Calculated properties

Crystal	Space group	Theory	Result	lab value
monoclinic ZrIBr2	C2/m	HSEsol	net moment 0.00 μB per atom	-
trigonal BiI3	P-3m1	DFT (PBE)	energy of formation -0.20 eV per atom	BiI3 (R-3): formation enthalpy -150.6 kJ/mol (298 K)
Lu5Ir3	P63/mcm	DFT (PBE)	volume 22.0 Å³ per atom	-
rhombohedral Au3Rb3As2	R-3m	HSE06 hybrid DFT	calculated band gap 1.75 eV	-